First-principles data

According to DFT-r2SCAN, the lithium-indium pair (Li_Ga–In_Ga) in beta-Ga2O3 [C2/m, #12] (charge -2, on the Ga site with 6 O at 1.94 to 2.07 Å, atom: Li with 6 O at 1.97 to 2.29 Å, part of the defect) has a Bader charge of Li (ground state) of 0.87 e.
At the r2SCAN-D4/SMD//B3LYP-D4 level, the splitting of the Si–Cl bond in Si(SiH3)3–Cl (a cluster mimicking Si after halogen-based etching) by molecular water under aqueous conditions (neat H₂O, associative path, 4 added explicit H₂O) (remark: this method missed its lab check) shows a Gibbs energy of the reactant complex relative to the separated reactants (25 °C) of 27.4 kJ/mol, a Gibbs energy of the first transition state relative to the separated reactants (Si-O forms, 25 °C) of 31.9 kJ/mol, a Gibbs energy of the intermediate relative to the separated reactants (adduct, 25 °C) of 24.2 kJ/mol, a Gibbs energy of the second transition state relative to the separated reactants (Si-Cl breaks and H transfer, 25 °C) of 20.8 kJ/mol and a Gibbs energy of the product complex relative to the separated reactants (25 °C) of -3.8 kJ/mol.
At the G0W0@ωB97X-D3(BJ)//ωB97X-D3(BJ) level, gaseous AlH2(OiPr) (name: dihydrido(isopropoxo)aluminium) shows a binding energy of occupied level 1 (counted from the highest, with levels of like energy grouped) of 10.7 eV.
According to HSE06 on r2SCAN geometries, an In atom (bonded to 6 O at 2.11 to 2.40 Å) in amorphous In-Zn oxide (In:Zn = 1:1) (defect-free, quenched sample 5) (remark: such values missed their lab check, which had only other elements; a learned potential made the glass) has a quadrupole coupling C_Q of ¹¹⁵In of -218 MHz.
According to r2SCAN+rVV10, the reaction W(CO)5* → W(CO)4* + CO* (further dissociation; following W(CO)6 → W(CO)5* + CO*; the grafted W is bonded to four Cu of the surface) on clean Cu(111) (periodic surface cell, 0.88 nm²) (remark: not checked against measurements) has a reaction energy of 0.50 eV.
According to CCSD(T)//ωB97X-D3(BJ), the gas-phase dissociative ionization e⁻ + SiEt(NMe2)2 → SiEt(NMe2)⁺ + NMe2 + 2 e⁻ (remark: not checked against measurements) has a thermochemical threshold energy at 0 K of 9.77 eV.
According to optB88-vdW//rev-vdW-DF2, the reaction Ru(cymene)(chd)(g) + O2(g) → Ru(s) + cyclo[C(C(CH2)(CH3))CHCHC(CH3)CHCH](g) + C6H6(g) + 2 H2O(g) (chd: 1,3-cyclohexadiene, cymene: p-cymene) (remark: this method missed its lab check, putting depositions too far uphill) has an electronic reaction energy of -4.47 eV, a reaction free energy with each gas at 1 bar (200 °C) of -6.20 eV, a reaction free energy with each gas at 1 bar (300 °C) of -6.54 eV and a reaction free energy with each gas at 1 bar (400 °C) of -6.88 eV.
At the rev-vdW-DF2 level, the band of the bend of SiH bonded to two Ge and Si (the lower in wavenumber of 2 such; one mode per cell) at the reacting site after the step SiH2* → SiH* + H* (bridging neighbouring atoms of two dimers in one row (Ge and Ge)) on otherwise clean Si(001)-2×1 (2.4 nm² cell) (remark: not checked against measurements; the product may have lower forms) shows an infrared intensity (per cell, field normal to the surface) of 0.0 km/mol.
According to LDA + Kubo-Greenwood on PBEsol geometries, fluorine atoms randomly occupying ruthenium lattice sites in tetragonal Al3Ru2 [I4/mmm, #139] (15% of Ru sites, equivalent to 6.0 per 100 total lattice sites, no thermal vibrations, isotropic average) (remark: many defects may have changed form on relaxing; not fully relaxed) has a residual resistivity of 172 μΩ cm and a residual resistivity per defect concentration of 29 μΩ cm per % of sites.
According to optB88-vdW//rev-vdW-DF2, the reaction NiCp2* → Ni(Cp)* + (Cp)* on Ni/Si-terminated NiSi(111) precovered with 5.2 Cl per nm² (1.54 nm² cell) (remark: the same calculation in rev-vdW-DF2 missed its lab check on clean surfaces' barriers; the layer rearranges into a higher form than its reference, and a lower one may exist; the search may have missed a lower arrangement of the layer; DFT didn't follow the whole path; the clean surface's value is doubtful) has an energy of the transition state less that on the clean surface, both relative to the gas of 0.73 eV.
According to PBEsol on r2SCAN+rVV10 geometries, a wurtzite-structured Al0.75Y0.25N(0001) thin film with hafnium (0001) top and bottom electrodes shorted together (single-domain film of 8 cation layers, zigzag-chain ordering of the minority cation, hcp Hf coherently strained to the film) (remark: the same calculation in r2SCAN+rVV10 missed its lab check; the electrode is strained by up to 5.0%; an interface reacted; a band edge may be pinned at the Fermi level; includes any change in the interface's bonding) has a change in the electron barrier on polarization switching (pointing away from the electrode minus toward it) of -0.54 eV.
According to PBEsol on HSE06 geometries, the vacancy-fluorine pair (Va_Y–F_O) in cubic Y2O3 [Ia-3, #206] (charge -1, spin 1/2, on the Y site with 6 O at a mean 2.28 Å, about C1 symmetry, nucleus: O with 3 Y at 2.15 to 2.21 Å, 3.19 Å from the atom with the most spin) (remark: this charge is never the stable one) has an isotropic ¹⁷O hyperfine coupling a of -3.37 MHz, an axial ¹⁷O hyperfine coupling b (A∥ = a + 2b) of -10.5 MHz, a quadrupole coupling eQVzz/h of ¹⁷O of -2.01 MHz and a net spin on the atom (in its Voronoi cell) of 0.074 electrons.